Calculated properties

- gaseous InMe(OAc), name: (acetato)(methyl)indium: binary-encounter-Bethe (BEB) theory on G0W0 levels//ωB97X-D3(BJ) (remark: not checked against measurements) total electron impact ionisation cross-section at 8 eV 0.0333 Å², total electron impact ionisation cross-section at 10 eV 0.307 Å², total electron impact ionisation cross-section at 12 eV 0.876 Å², total electron impact ionisation cross-section at 15 eV 2.21 Å², total electron impact ionisation cross-section at 20 eV 5.35 Å², total electron impact ionisation cross-section at 30 eV 10.0 Å²